DFT results

Task: estimate the transition-state theory on RPBE//r2SCAN+rVV10 result for the reaction Si2H6(g) → Si2H5* + H* (dissociative adsorption) at two neighbouring atoms of a step's edge (bare Si and bare Si) on otherwise H-terminated Si(001)-(2×1) with nonrebonded SB steps (cell cross-section 4.73 nm² parallel to the surface) (remark: r2SCAN+rVV10 missed its lab check on barriers; a spin crossing wasn't calculated; its electronic state is in doubt).
Answer: log10(rate/s⁻¹) per free site from the gas at 1 Torr, 400 °C -3.2, log10(rate/s⁻¹) per free site from the gas at 1 Torr, 600 °C -2.0, log10(rate/s⁻¹) per free site from the gas at 1 Torr, 800 °C -1.2 and log10(rate/s⁻¹) per free site from the gas at 1 Torr, 1000 °C -0.6

Q: What does transition-state theory on RPBE//r2SCAN+rVV10 give for the reaction O-SiMe3* + SiH2Cl2 → O-SiH2Cl* + SiMe3Cl (inhibitor's displacement; following O-H* + SiMe3(NMe2) → O-SiMe3* + HNMe2; the grafted Si is bonded to one O of the surface) on α-cristobalite SiO₂(101) terminated by 4.9 non-geminal single silanol groups per nm² (cell cross-section 1.63 nm² parallel to the surface) (remark: not checked against measurements)?
A: The log10(rate/s⁻¹) per free site from the gas at 1 Torr, 100 °C is -41.8, the log10(rate/s⁻¹) per free site from the gas at 1 Torr, 200 °C is -33.1, the log10(rate/s⁻¹) per free site from the gas at 1 Torr, 300 °C is -27.4 and the log10(rate/s⁻¹) per free site from the gas at 1 Torr, 400 °C is -23.4.